At the DFT (r2SCAN) level, Si-site Be in dinickel silicide (space group #62) (remark: not checked against measurements) shows a solution energy (against bulk Be and bulk Si) of 0.40 eV.

According to RPBE//rev-vdW-DF2, the decomposition of adsorbed Mo(HCl)(NH) to adsorbed Mo(NH) and HCl over the Mo/N-terminated (001) surface of β-Mo<sub>2</sub>N (remark: this method puts whole depositions too far uphill; the program warned about an electronic state) has a reaction energy (each species adsorbed separately) of 0.17 eV.

At the RPBE//rev-vdW-DF2 level, the reaction MoO2Cl* → MoOCl* + O* on Si-terminated Mo3Si(110) precovered with 8.9 O per nm² (1.35 nm² cell) (remark: the layer has a lower arrangement that the search missed; the barrier may be far too high, as the path may not begin at the reactant's lowest pose; the surface itself rearranges; the layer rearranges into a higher form than its reference, and a lower one may exist; the clean surface was searched harder than the layer) shows an energy of the transition state less that on the clean surface, both relative to the gas of 0.03 eV.

At the r2SCAN+rVV10 level, an antiparallel bilayer of CdI<sub>2</sub>-type ZnCl<sub>2</sub> sliding from AbC AcB to AbC BaC stacking (registry given bottom first, anions in caps) (remark: this method missed its lab check; rough, as the fitted sliding curve is poor) shows a width of a shear domain wall (Frenkel-Kontorova model) of 3.25 nm.

At the RPBE//rev-vdW-DF2 level, SiH2I adsorbed on Ni/Si-terminated NiSi(111) precovered with 6.9 Cl per nm² (1.16 nm² cell) (remark: the same calculation in rev-vdW-DF2 missed its lab check on clean surfaces) shows a formation energy (against SiH4(g), HI(g) and H2(g)) of -0.03 eV and a change in adsorption energy from the clean surface (positive if weaker) of 1.14 eV.

At the DFT-PBEsol level, N diffusion along the Σ11 (332)[1-10] symmetric tilt grain boundary in bcc Mo (remark: the same calculation in r2SCAN missed its lab check) shows an energy of the substitutional N above the most stable state of N there of 2.34 eV and an energy of the interstitial N above the most stable state of N there of 0.00 eV.

According to PBE0-D3(BJ)/SMD//B3LYP-D4, Si–O bond cleavage in SiF<sub>3</sub>-OSiH<sub>3</sub> (a cluster model of SiO<sub>2</sub>) by F⁻ in aqueous solution (no added explicit waters, c(etchant) = 1 mol dm⁻³, via an associative pathway) (remark: this method missed its lab check; the vibrations don't confirm a saddle; with so few waters the separated reactants lie too high, so the etchant seems too reactive) has a Gibbs energy of the first transition state relative to the separated reactants (Si-F forms, 25 °C) of 20.1 kJ/mol.

At the r2SCAN+rVV10 level, an MFM capacitor at 0 V (ferroelectric: Pca21 Hf<sub>0.5</sub>Zr<sub>0.5</sub>O<sub>2</sub> (111), both electrodes: Pt (111)) (6 cation planes thick, ordered alloy, fcc Pt strained to fit the film, abrupt single-domain model, polarization counted from cubic fluorite, with 1 O removed for each outermost cation at its top interface, polarized toward the top interface, at the interface that the polarization points away from) (remark: not checked against measurements; an electrode reconstructed; the film became polar in the plane at an interface) shows an areal density of contacts from the film's O to the electrode's Pt of 6.6 per nm², a shortest length of contacts from the film's O to the electrode's Pt of 2.02 Å, a mean length of contacts from the film's O to the electrode's Pt of 2.15 Å, an areal density of contacts from the film's Zr to the electrode's Pt of 8.8 per nm², a shortest length of contacts from the film's Zr to the electrode's Pt of 3.00 Å and a mean length of contacts from the film's Zr to the electrode's Pt of 3.31 Å.

At the r2SCAN with semicore states level, an In atom (bonded to 5 O at 2.10 to 2.17 Å) in amorphous In-Ga-Zn oxide (In:Ga:Zn = 3:1:1) (defect-free, quenched sample 5) (remark: such values missed their lab check, which had only other elements; a learned potential made the glass) shows a quadrupole coupling C_Q of ¹¹⁵In of 228 MHz.

According to r2SCAN ΔSCF on r2SCAN+rVV10 geometries, a C atom (in C12H14Hf; bonded to 3 C and Hf; C-C 1.41 to 1.49 Å, C-Hf 2.62 Å) of the adsorbed product of the step O-H* + O-Hf(MeCp)2(OMe)* → (O)2Hf(MeCp)2* + MeOH (earlier: Hf(MeCp)2Me(OMe) binds at O-H and loses Me as CH4) on OH-terminated m-HfO<sub>2</sub>(-111) (terminal OH: 2.3 nm⁻², bridging OH: 2.3 nm⁻²) (adsorbed at a surface density of 0.76 × 10¹⁴ per cm²) (remark: not checked against measurements; the product may have lower forms) has a core-level C 1s binding-energy shift (relative to C bonded to 3 C and Hf in gaseous Hf(MeCp)2Me(OMe)) of -0.16 eV.

According to rev-vdW-DF2 on r2SCAN+rVV10 geometries, the reaction Ga-O + H2 → Ga-H + H-O of one molecule with one Ga-O bond in non-crystalline Ga<sub>2</sub>O<sub>3</sub> (lowest located in a site search for this bond type) (remark: barely checked against measurements; a learned potential made the glass; probably about 0.2 eV too low, to judge by coupled cluster on molecules; the search is unsure in glasses with a metal; reducing the cations instead may be far more favourable; includes a lasting rearrangement of the glass) has a transition-state energy (relative to the free gas and the empty glass) of 0.38 eV.

At the B2GP-PLYP-D3(BJ)//ωB97X-D3(BJ) level, the gas-phase dissociative ionization e⁻ + Zr(NMe2)3(O2CH) → Zr(NMe2)2(O2CH)⁺ + NMe2 + 2 e⁻ (remark: not checked against measurements) shows a thermochemical threshold energy at 0 K of 9.03 eV.